Calculated properties

According to RPBE on rescaled r2SCAN geometries, a free-standing 0.46 nm diameter [010] nanowire of PtSi (Pnma) (4 atoms per repeat, as Pt2Si2) (remark: this method missed its lab check on elements' work functions; the relaxation wasn't fully converged) has a work function of 4.28 eV.
At the r2SCAN+rVV10 level, Ir grown pseudomorphically on Rh(110) (1-ML overlayer) (remark: the slab's magnetism may be an artefact) shows a work function Φ of 5.03 eV, a nearest-neighbour distance between first-layer atoms and substrate Rh atoms of 2.58 Å, a net atomic charge from Bader analysis, per first-layer atom of -0.11 e, an unsigned Hirshfeld spin moment per atom in the outermost layer of 0.51 Bohr magnetons and a surface-layer d-band centre with respect to the Fermi level of -2.19 eV.
According to r2SCAN+rVV10, Mg grown pseudomorphically on W(100) (2 ML) (remark: the slab's magnetism may be an artefact) has a work function Φ of 3.50 eV, a nearest-neighbour distance between first-layer atoms and substrate W atoms of 2.85 Å and an unsigned Hirshfeld spin moment per atom in the outermost layer of 0.00 Bohr magnetons.
According to r2SCAN+rVV10, V grown pseudomorphically on Au(100) (3 ML) has a work function Φ of 3.68 eV, a nearest-neighbour distance between first-layer atoms and substrate Au atoms of 2.73 Å, a net atomic charge from Bader analysis, per first-layer atom of 0.51 e, an unsigned Hirshfeld spin moment per atom in the outermost layer of 1.25 Bohr magnetons and a surface-layer d-band centre with respect to the Fermi level of 0.73 eV.
According to rev-vdW-DF2//r2SCAN+rVV10, F-covered Mo(110) at a coverage of 7.2 F atoms/nm², starting from the clean surface (A = 0.84 nm² per surface cell) (remark: r2SCAN+rVV10 missed its lab check on level shifts) has a work function of 5.07 eV and a ΔΦ relative to the unmodified surface of 0.29 eV.
At the rev-vdW-DF2 level, an adlayer of atomic O on Si-terminated Mo5Si3(110) (1.01 nm² cell) (remark: the surface itself rearranges; at best metastable in rev-vdW-DF2) shows a work function at a coverage of 23.9 per nm² of 6.23 eV and a q_Bader per adsorbate (average, 23.9 nm⁻²) of -1.39 e.
According to rev-vdW-DF2, I adlayer on CsCl-type RuSi (110) with a mixed Ru–Si termination (lateral cell area: 0.97 nm²) has a work function at a coverage of 7.2 per nm² of 5.16 eV, a q_Bader per adsorbate (average, 7.2 nm⁻²) of -0.22 e, a work function at a coverage of 8.2 per nm² of 4.90 eV and a q_Bader per adsorbate (average, 8.2 nm⁻²) of -0.22 e.
According to rev-vdW-DF2, an adlayer of SiH3 on Cu(111) (0.9 nm² cell) has a work function at a coverage of 1.1 per nm² of 4.87 eV, a q_Bader per adsorbate (average, 1.1 nm⁻²) of -0.01 e, a work function at a coverage of 2.2 per nm² of 4.79 eV, a q_Bader per adsorbate (average, 2.2 nm⁻²) of -0.02 e, a work function at a coverage of 3.3 per nm² of 4.90 eV and a q_Bader per adsorbate (average, 3.3 nm⁻²) of -0.01 e.
According to RPBE on rescaled r2SCAN geometries, a freestanding [0001]-oriented nanowire, 0.87 nm in diameter, of TaN (tantalum mononitride) (No. 187) (16 atoms per unit cell, composition Ta₈N₈) (remark: this method missed its lab check on elements' work functions) has a work function of 4.17 eV.
According to rev-vdW-DF2, CO(ads) on Pt(111) (lateral cell area: 1.29 nm²) has a work function at a coverage of 0.8 per nm² of 6.15 eV, a q_Bader per adsorbate (average, 0.8 nm⁻²) of -0.20 e, a work function at a coverage of 2.3 per nm² of 6.17 eV, a q_Bader per adsorbate (average, 2.3 nm⁻²) of -0.08 e, a work function at a coverage of 4.7 per nm² of 6.16 eV and a q_Bader per adsorbate (average, 4.7 nm⁻²) of -0.06 e.
At the r2SCAN+rVV10 level, pseudomorphic Re on Pd(111) (3 monolayers) (remark: the slab's magnetism may be an artefact) shows a work function Φ of 5.29 eV, a nearest-neighbour distance between first-layer atoms and substrate Pd atoms of 2.68 Å, a net atomic charge from Bader analysis, per first-layer atom of 0.19 e, an unsigned Hirshfeld spin moment per atom in the outermost layer of 0.00 Bohr magnetons and a surface-layer d-band centre with respect to the Fermi level of -0.70 eV.
According to rev-vdW-DF2, an adlayer of atomic Cl on Ir(111) (1.03 nm² cell) has a work function at a coverage of 1.0 per nm² of 5.55 eV, a q_Bader per adsorbate (average, 1.0 nm⁻²) of -0.32 e, a work function at a coverage of 1.9 per nm² of 5.38 eV, a q_Bader per adsorbate (average, 1.9 nm⁻²) of -0.33 e, a work function at a coverage of 3.9 per nm² of 5.14 eV and a q_Bader per adsorbate (average, 3.9 nm⁻²) of -0.34 e.